DFT results

diamond (C), Mg–C complex (Mg_C–Cᵢ), q = -1, point group C1, approximately Cs
functional: RPBE at r2SCAN's lattice
⟨d(C–C)⟩ over 2 C neighbors of the defect C: 1.533 angstrom